scheelite-type HfSiO4 (I41/a) | GLLB-SC | computed VBM–CBM gap: 8.0 eV; vs experiment: HfSiO4 (amorphous): band gap 6.0 eV
K2NiF4-type Rb2MnF4 | PBEsol | mean atomic volume: 17 A^3/atom